Calculated properties

compound  method  d(Zr-Si) to the leaving ligand in the reactant [Å]  total Wiberg-Mayer bond order to the dissociating ligand  inverse compliance constant of the breaking bond [N/m]  Bader fragment charge of the leaving ligand before dissociation [e]  electronic dissociation energy to unrelaxed fragments [kJ/mol]
gas-phase reaction Zr(SiCl3)(NMe2)3 → Zr(NMe2)3 + SiCl3  PBE0-D3(BJ)  2.754  0.67  97  -0.64  342